{"compound": "rubidium scandium chloride (Rb₃ScCl₆)", "space_group": "R3̄", "method": "DFT-HSE06", "energy of formation [eV/atom]": -2.24}
{"compound": "Mg₂Hf₂As₃P", "space_group": "Pm", "method": "PET-OMat-S (machine-learned potential)", "energy of formation [eV/atom]": -0.79}
{"compound": "Sr-Cu-Ag compound Sr₂Cu₂Ag", "space_group": "Immm", "method": "DFT-PBEsol", "energy of formation [eV/atom]": -0.08}
{"compound": "Rb₂ZnGeSe₄", "space_group": "I4̄2m", "method": "optB86b-vdW", "energy of formation [eV/atom]": -0.84}
{"compound": "cadmium scandium selenide (CdScSe₂)", "space_group": "P4/mmm", "method": "RPA@r²SCAN", "remark": "doubtful: it includes the strain energy of another functional's geometry", "energy of formation [eV/atom]": -1.16}
{"compound": "Sc₂S₃ (discandium trisulfide)", "space_group": "Fddd", "measured": "formation enthalpy -1171.5 kJ/mol (298 K)", "method": "rev-vdW-DF2", "remark": "doubtful: it includes the strain energy of another functional's geometry", "energy of formation [eV/atom]": -2.10}
{"compound": "lithium mercury thallium selenide (LiHg₂TlSe₄)", "space_group": "I4̄2m", "method": "DFT-PBEsol", "energy of formation [eV/atom]": -0.40}
{"compound": "Ti-V-Ni-Zn compound Ti₂V₂NiZn", "space_group": "I4̄m2", "method": "r²SCAN+rVV10", "energy of formation [eV/atom]": -0.08}